rev-vdW-DF2 predicts that SiMe3(NMe2) adsorbed on bare β-Mo2N(001) (molecular adsorption, coverage 0.69 nm⁻²) (remark: the surface is metastable, as it has a lower form) has a shortest adsorbate–surface N–Mo distance of 2.41 angstrom.
vdW-DF2 gives HfCp(NMe2)3 adsorbed on bare Mo(110) (coverage 0.89 per nm², intact) a shortest adsorbate–surface N–Mo distance of 2.38 angstrom.
rev-vdW-DF2 gives the SiHN(CH$_3$)$_2$–MoSi$_2$(110) adsorption system (tetragonal substrate, molybdenum/silicon surface termination) a shortest N-Mo distance (adsorbate N, surface Mo) of 2.34 angstrom, a shortest adsorbate-surface Si-Si bond length of 2.30 angstrom, a shortest Si-Mo distance (adsorbate Si, surface Mo) of 2.84 angstrom, a C-N bond length of the adsorbed species of 1.48 angstrom, a N-Si bond length of the adsorbed species of 1.84 angstrom and a Si-H bond length of the adsorbed species of 1.51 angstrom.
rev-vdW-DF2 predicts that Mo(CH3C(CH2)(CH3)N)((CH3)3CN) adsorbed on Si-terminated Mo3Si(110) has a shortest N-Mo distance (adsorbate N, surface Mo) of 2.18 angstrom, a C-H bond length of the adsorbed species of 1.15 angstrom, a length of the longest C-C bond within the adsorbed species of 1.56 angstrom, a d$_{max}$(Mo-N) within the adsorbate of 2.15 angstrom and a d$_{max}$(C-N) within the adsorbate of 1.51 angstrom.
r2SCAN+rVV10 predicts that NH2 adsorbed on a free monolayer of MoS2, with one top S in 16 missing (coverage 0.72 per nm², intact) has a shortest adsorbate–surface N–Mo distance of 2.18 angstrom, a shortest H···S hydrogen-bond distance (adsorbate N-H donor) of 2.67 angstrom and a largest N-H bond length change upon adsorption of -0.008 angstrom.